r2SCAN-D4//ωB97X-D3(BJ) gives the gas-phase protolysis MoCp2Cl2 + HCOOH → Mo(HCOO)Cp2Cl + HCl (remark: the same calculation in ωB97M-V missed its lab check on activation energies; spin-contaminated) a ΔH‡(298 K) relative to separated reactants on the singlet surface of 67.6 kJ mol⁻¹.
r2SCAN-D4//ωB97X-D3(BJ) gives the gas-phase conversion of Ta(NH2)3Cl2 to Ta(NH2)4Cl via protonolysis by NH3 with release of HCl (remark: the same calculation in ωB97M-V missed its lab check on activation energies; the saddle lies below the separated products) a ΔH‡(298 K) relative to separated reactants on the singlet surface of 30.2 kJ mol⁻¹.
r2SCAN-D4//ωB97X-D3(BJ) predicts that the gas-phase abstraction Cu(P(CH3)3)Cp + NH2 → Cu(P(CH2)(CH3)2)Cp + NH3 (remark: the same calculation in ωB97M-V missed its lab check on activation energies; the saddle lies below the separated products) has a doublet TS enthalpy relative to isolated reactants (T = 298 K) of -34.7 kJ mol⁻¹.
PW6B95-D3(BJ)//ωB97X-D3(BJ) gives the gas-phase ligand exchange MoO2I2 + SiCl4 → MoO2ClI + SiCl3I (remark: not checked against measurements) a ΔH‡(298 K) relative to separated reactants on the singlet surface of 119.3 kJ mol⁻¹.